Computed values

[DFT-r2SCAN] ZnNi4(100) surface (I4/m, tetragonal), 8.3 Å thick: γ_surf = 2.35 J m-2
[BLYP] PdAu2Zn6 (C2/m), (100) surface, 8.3 Å film (remark: doubtful: it includes the strain energy of another functional's geometry): γ_surf = 0.41 J m-2